amorphous HfO2 with 6.7 OH per nm² after the reaction O-H* + Ru(C6H6)(chd) → O-Ru(C6H6)(chd·H)*, reaction Ru(C6H6)(chd·H)* + H2 → Ru(chd·H)(H2)* + C6H6 (with the co-reactant's H-H bond parted), 1.19 nm² surface unit cell by rev-vdW-DF2//r2SCAN+rVV10 (remark: not checked against measurements; a structure isn't fully relaxed; one patch of a glass that a learned potential made) -> ΔEr for forming the adsorbed products from the non-interacting reactants -0.37 eV, reaction energy from the separated reactants to the separated products 0.28 eV, ΔE_des (gaseous product) 0.65 eV
bare Mo(110) surface, reaction C8H17S* + H2 → OctSH + H* at a full inhibitor layer of 1-octanethiol (bound by OctSH → C8H17S* + ½ H2; 5.9 per nm²), 1.54 nm² surface unit cell by optB88-vdW//r2SCAN+rVV10 (remark: r2SCAN+rVV10 missed its lab check on layers' densities and losses) -> ΔEr for forming the adsorbed products from the non-interacting reactants 0.28 eV, reaction energy from the separated reactants to the separated products 3.13 eV, ΔE_des (gaseous product) 2.85 eV
amorphous Si3N4 with 4.3 NH2 and 4.3 NH per nm², carrying the product of Ru(PhEt)(Et-chd) → Ru(PhEt)* + Et-chd, reaction Ru(PhEt)* + H2 → Ru(H2)* + PhEt (with the co-reactant's H-H bond parted), 1.16 nm² surface unit cell by r2SCAN+rVV10 (remark: not checked against measurements; its edge-sharing tetrahedra may be unusually reactive; one patch of a glass that a learned potential made; the precursor's own reaction is doubtful; the reference surface relaxed to a lower form; the slab has a lower form; the surface rearranged as it relaxed) -> reaction energy from the separated reactants to the separated products 0.44 eV
a-SiO2 slab with 4.1 surface OH per nm², reaction [C7H5O2]* + MoO2Cl2 → Cl* + [C7H5O2]MoO2Cl at a full inhibitor layer of benzoic acid (bound by PhCOOH + OH* → C7H5O2* + H2O; 3.4 per nm²), 1.45 nm² surface unit cell by r2SCAN+rVV10 (remark: not checked against measurements; one patch of a glass that a learned potential made; the by-product is still bonded; the slab has a lower form) -> E_rxn (isolated reactants to intermediate, byproduct retained) 0.50 eV
bare Cu(111) surface, reaction Ru(EtCp)(NC4H4) → C11H12NRu* + H* (by C-H scission; Ru(EtCp)(NC4H4) = (ethylcyclopentadienyl)(pyrrolyl)ruthenium) at a full inhibitor layer of aniline (bound by aniline → C6H6N* + ½ H2; 5.4 per nm²), less one molecule per cell,, 1.48 nm² surface unit cell by optB88-vdW//r2SCAN+rVV10 (remark: not checked against measurements) -> ΔEr for forming the adsorbed products from the non-interacting reactants 1.13 eV
amorphous MoO3 surface bearing 4.1 OH groups per square nanometer, a model of the native oxide on Mo metal, reaction C4H9S* + H2 → BuSH + H* at a full inhibitor layer of butanethiol (bound by BuSH + OH* → C4H9S* + H2O; 4.1 per nm²), 1.46 nm² surface unit cell by r2SCAN+rVV10 (remark: this method missed its lab check on layers' densities and losses; one patch of a glass that a learned potential made) -> ΔEr for forming the adsorbed products from the non-interacting reactants 1.04 eV, reaction energy from the separated reactants to the separated products 1.37 eV, ΔE_des (gaseous product) 0.33 eV
Cu native-oxide surrogate, Cu2O(100) with 5.6 bridging OH per square nanometer, reaction Ru(cymene)(chd) → C16H21Ru* + H* (by C-H scission, and then H2O leaves to the gas, taking the surface's OH with it; Ru(cymene)(chd) = (1,3-cyclohexadiene)(p-cymene)ruthenium), 1.43 nm² surface unit cell by rev-vdW-DF2//r2SCAN+rVV10 (remark: not checked against measurements) -> reaction energy from the separated reactants to the separated products -0.46 eV
bare Ru(0001), reaction NiCp2 → C10H9Ni* + H* (by C-H scission; NiCp2 = bis(cyclopentadienyl)nickel) at a full inhibitor layer of aniline (bound by aniline → C6H6N* + ½ H2; 1.9 per nm²), 1.57 nm² cell by optB88-vdW//r2SCAN+rVV10 (remark: not checked against measurements) -> ΔEr for forming the adsorbed products from the non-interacting reactants -1.40 eV
TiN(111) fully covered by NH groups sitting where the next N atoms would be, reaction N-H* + HfCp(NMe2)3 → N-Hf(NMe2)3* + CpH (HfCp(NMe2)3 = (cyclopentadienyl)tris(dimethylamido)hafnium), 0.93 nm² surface unit cell by RPBE//r2SCAN+rVV10 (remark: not checked against measurements) -> ΔEr for forming the adsorbed products from the non-interacting reactants 2.13 eV, reaction energy from the separated reactants to the separated products 1.58 eV, ΔE_des (gaseous product) -0.56 eV
bare W(110), reaction WCl5 → WCl4* + Cl* at a full inhibitor layer of butanethiol (bound by BuSH → C4H9S* + ½ H2; 6.1 per nm²), 1.48 nm² cell by r2SCAN+rVV10 (remark: not checked against measurements; the inhibitors move aside, over an unknown barrier) -> ΔEr for forming the adsorbed products from the non-interacting reactants 0.24 eV
H/Ge(100)-(2×1) at one H per dimer atom, reaction Ge-H* + HfCl4 → Ge-Cl* + HfHCl3, 1.28 nm² surface unit cell by HSE06-D3(BJ)//r2SCAN+rVV10 (remark: not checked against measurements) -> ΔEr for forming the adsorbed products from the non-interacting reactants 0.28 eV, reaction energy from the separated reactants to the separated products 1.23 eV, ΔE_des (gaseous product) 0.95 eV
amorphous TiO2 slab with a surface OH density of 4.1 nm⁻² after a single ligand exchange between Mo(NMe2)4 and O-H* giving O-Mo(NMe2)3* and Me2NH, reaction Mo(NMe2)3* + H2 → MoH(NMe2)2* + HNMe2, 1.46 nm² surface unit cell by rev-vdW-DF2//r2SCAN+rVV10 (remark: not checked against measurements; one patch of a glass that a learned potential made; the precursor's own reaction is doubtful) -> ΔEr for forming the adsorbed products from the non-interacting reactants 0.02 eV, energy of the separated products relative to the separated reactants, with surface annealing 0.99 eV
a-Al2O3 slab with 7.2 surface OH per nm², reaction O-H* + Ru(dmpd)2 → O-Ru(dmpd)* + Hdmpd (Ru(dmpd)2 = bis(2,4-dimethylpentadienyl)ruthenium), 2.22 nm² surface unit cell by rev-vdW-DF2//r2SCAN+rVV10 (remark: not checked against measurements; one patch of a glass that a learned potential made; the slab has a lower form) -> ΔEr for forming the adsorbed products from the non-interacting reactants -0.26 eV, reaction energy from the separated reactants to the separated products 0.49 eV, ΔE_des (gaseous product) 0.75 eV